Computed values

* Sr4Ga2O7 (P21/c): r2SCAN meta-GGA modulus of rigidity (G) 39 GPa, modulus of elasticity 100 GPa